* clean TiN(100), inhibitor layer of acetic acid (bound by AcOH → C2H3O2* + ½ H2), 1.78 nm² periodic slab model: r2SCAN+rVV10 (remark: this method missed its lab check on layers' densities and losses) saturation coverage, until sites run out or further molecules gain over 1.5 eV less than the first 5.6 molecules per nm²
* CHF3 on Ru(0001) with every fcc hollow filled by H, 0.99 intact molecules per nm²: r2SCAN+rVV10 energy cost of deforming the surface to its adsorbed geometry 0.00 eV, adsorbate strain energy (distortion/interaction analysis) 0.00 eV, interaction energy of the deformed adsorbate and surface -0.23 eV, nonlocal dispersion contribution to the adsorption energy -0.17 eV, change in zero-point energy upon adsorption 0.01 eV, highest normal-mode wavenumber of the adsorbate in the harmonic approximation 3085 cm-1